Simulation summary

HISS+SOC run on TiPt4, (001) thin film, roughly 14 angstroms thick, using the ordered phase's crystallographic axes finished: density of states within about 0.2 eV of the Fermi level = 0.497 states/eV per atom
EAM (force field) run on rhombohedral CoPd3Ni3 (space group R3m) (remark: without LO-TO splitting) finished: highest zone-center phonon frequency = 286 cm-1
DFT-HSE06 run on orthorhombic U4SbPN4 (space group Cmmm) finished: theoretical band gap = 0.00 eV
DFT-HSE06 run on rhombohedral Mn3WO6 (space group R-3), neutral Va_Mn, 40-atom supercell, referenced to the pure elements (remark: not the ground state; doubtful: it includes the strain energy of another functional's geometry) finished: formation energy = 3.12 eV